First-principles data

When the reaction Si-C + H2 → Si-H + H-C of one molecule with one Si-C bond in hydrogenated a-SiC containing 42 atom % H (Si40C44H60 supercell) (at one 2.1 Å bond picked for a low product, with the attacked Si bonded to 4 C, and the leaving C to 4 Si at angles of 98°, 109° and 128° to the bond) is calculated with PBE0-D3(BJ) on r2SCAN+rVV10 geometries (remark: barely checked against measurements; the glass is a bond-switching model; other bonds change too; probably about 0.2 eV too low, to judge by coupled cluster on molecules), the ETS (vs. free gas + empty glass) is 1.94 eV and the transition-state energy above the molecule's lowest state beside the bond is 1.18 eV. We ran rev-vdW-DF2//r2SCAN+rVV10 on the reaction [CH3O3S]* + Ru(EtCp)2 → EtCp* + [CH3O3S]Ru(EtCp) (Ru(EtCp)2 = bis(ethylcyclopentadienyl)ruthenium) at a full inhibitor layer of methanesulfonic acid (bound by MeSO3H + NH2* → CH3SO3* + NH3; 3.4 per nm²) on amorphous Si3N4 with 4.3 NH2 and 4.3 NH per nm² (1.16 nm² cell) (remark: not checked against measurements; from a constrained structure, not a true saddle; its edge-sharing tetrahedra may be unusually reactive; one patch of a glass that a learned potential made; the slab has a lower form) and found that its saddle-point energy relative to the isolated reactants is 5.26 eV and its activation energy Ea referenced to the adsorbed state is 5.94 eV. When the reaction [C6H13S]* + Mo(CO)6 → [C6H13S]Mo(CO)5* + CO at a full inhibitor layer of hexanethiol (bound by HexSH + OH* → C6H13S* + H2O; 4.5 per nm²), less one molecule per cell, on a-Al2O3 (7.2 OH/nm²) (supercell area of 1.11 nm²) is calculated with HSE06-D3(BJ)//r2SCAN+rVV10 (remark: not checked against measurements; one patch of a glass that a learned potential made; the slab has a lower form), the saddle-point energy relative to the isolated reactants is 1.88 eV, the activation energy Ea referenced to the adsorbed state is 2.46 eV, the energy of the adsorbed products relative to the separated reactants is 0.84 eV and the net reaction energy with reactants and products at infinite separation is 0.85 eV. When the reaction HfCp(OMe)3 → C8H13HfO3* + H* (by C-H scission; HfCp(OMe)3 = (cyclopentadienyl)trimethoxohafnium) at a full inhibitor layer of aniline (bound by aniline → C6H6N* + ½ H2; 1.9 per nm²) on clean Ru(0001) (supercell area of 1.57 nm²) is calculated with r2SCAN+rVV10 (remark: not checked against measurements), the saddle-point energy relative to the isolated reactants is -0.69 eV, the activation energy Ea referenced to the adsorbed state is 0.49 eV, the shift of the transition-state energy by the inhibitor, inhibited less uninhibited surface, each at its best site is 1.79 eV and the energy of the adsorbed products relative to the separated reactants is -1.52 eV. We ran rev-vdW-DF2//r2SCAN+rVV10 on the reaction HfCp(NMe2)3 → C11H22HfN3* + H* (by C-H scission; HfCp(NMe2)3 = (cyclopentadienyl)tris(dimethylamido)hafnium) at a full inhibitor layer of trimethoxy(propyl)silane (bound by Si(nPr)(OMe)3 → SiC5H13O2* + CH2O* + ½ H2; 2.0 per nm²), less one molecule per cell, on bare W(110) (1.48 nm² cell) (remark: not checked against measurements; the reference layer relaxed to a lower form) and found that its saddle-point energy relative to the isolated reactants is -0.98 eV, its activation energy Ea referenced to the adsorbed state is 0.57 eV, its shift of the transition-state energy by the inhibitor, inhibited less uninhibited surface, each at its best site is 1.69 eV and its energy of the adsorbed products relative to the separated reactants is -2.03 eV. We ran rev-vdW-DF2 on r2SCAN+rVV10 geometries on the reaction P-O + H2 → P-H + H-O of one molecule with one P-O bond in phosphosilicate glass with one P to eight Si (modelled as Si32P4O74) (lowest found in a search over such bonds) (remark: barely checked against measurements; the glass is a bond-switching model; probably about 0.2 eV too low, to judge by coupled cluster on molecules; a higher saddle may lie on the way; the H passes by way of another atom) and found that its ETS (vs. free gas + empty glass) is 2.03 eV. When the reaction WF6 → WF5* + F* at a full inhibitor layer of acetic acid (bound by AcOH → C2H3O2* + ½ H2; 5.6 per nm²) on bare TiN(100) (1.78 nm² cell) is calculated with optB88-vdW//r2SCAN+rVV10 (remark: not checked against measurements; from a constrained structure, not a true saddle; other bonds change too; the inhibitors move aside, over an unknown barrier), the saddle-point energy relative to the isolated reactants is -0.11 eV and the shift of the transition-state energy by the inhibitor, inhibited less uninhibited surface, each at its best site is 2.53 eV. When the reaction O-H* + Ru(tmm)(CO)3 → O-Ru(CO)3(tmm·H)* (Ru(tmm)(CO)3 = tricarbonyl(trimethylenemethane)ruthenium) at a full inhibitor layer of butanal (bound by butanal + H* → C4H9O*; 3.0 per nm²) on hydroxylated monoclinic ZrO2 (-111) surface with a bridging OH density of 4.5 nm⁻² (supercell area of 1.33 nm²) is calculated with HSE06-D3(BJ)//r2SCAN+rVV10 (remark: not checked against measurements; from a constrained structure, not a true saddle; the true top may be higher), the saddle-point energy relative to the isolated reactants is 1.06 eV, the activation energy Ea referenced to the adsorbed state is 1.68 eV and the shift of the transition-state energy by the inhibitor, inhibited less uninhibited surface, each at its best site is 0.87 eV. We ran r2SCAN+rVV10 on the reaction O-[C4H12NSi]* + HfCl4 → O-HfCl3* + [C4H12NSi]Cl at a full inhibitor layer of bis(dimethylamino)dimethylsilane (bound by SiMe2(NMe2)2 + H* → SiC4H12N* + C2H7N; 3.1 per nm²), less one molecule per cell, on a-Ta2O5 (4.7 OH/nm²) (supercell area of 1.27 nm²) (remark: not checked against measurements; one patch of a glass that a learned potential made; the slab has a lower form) and found that its saddle-point energy relative to the isolated reactants is 0.70 eV and its energy of the adsorbed products relative to the separated reactants is -0.61 eV. When the reaction O-H* + Hf(MeCp)2Me(OMe) → O-Hf(MeCp)2(OMe)* + CH4 (Hf(MeCp)2Me(OMe) = methoxo(methyl)bis(methylcyclopentadienyl)hafnium) at a full inhibitor layer of butylphosphonic acid (bound by BuPO3H2 + OH* → PC4H10O3* + H2O; 3.3 per nm²) on a-HfO2 (6.7 OH/nm²) (supercell area of 1.19 nm²) is calculated with ωB97M-V//r2SCAN+rVV10 (remark: not checked against measurements; a spectator ligand has slipped on or left its metal; an unconfirmed saddle; one patch of a glass that a learned potential made), the saddle-point energy relative to the isolated reactants is 1.67 eV, the activation energy Ea referenced to the adsorbed state is 2.73 eV and the shift of the transition-state energy by the inhibitor, inhibited less uninhibited surface, each at its best site is 2.16 eV. We ran r2SCAN+rVV10 on the reaction [C6H4N3]* + Hf(NMe2)4 → NMe2* + [C6H4N3]Hf(NMe2)3* (Hf(NMe2)4 = tetrakis(dimethylamido)hafnium) at a full inhibitor layer of benzotriazole (bound by benzotriazole → C6H4N3* + ½ H2; 4.7 per nm²) on clean Cu(111) (supercell area of 1.48 nm²) (remark: not checked against measurements; a structure isn't fully relaxed; from a constrained structure, not a true saddle) and found that its saddle-point energy relative to the isolated reactants is 4.48 eV and its activation energy Ea referenced to the adsorbed state is 5.18 eV. We ran r2SCAN on r2SCAN+rVV10 geometries on the reaction Si-OH + NH3 → Si-NH2 + H2O of one molecule with one Si-OH bond in Si36O75H6 model of amorphous SiO2 with a 1:6 OH-to-Si ratio (scissile bond 1.61 Å, one site picked for a low-lying TS, Si reaction center bound to 4 O, departing O bound to 1 H and 1 Si at 125° from the scissile bond) (remark: barely checked against measurements; the glass is a bond-switching model; probably about 0.2 eV too low, to judge by coupled cluster on molecules) and found that its ETS (vs. free gas + empty glass) is 1.16 eV.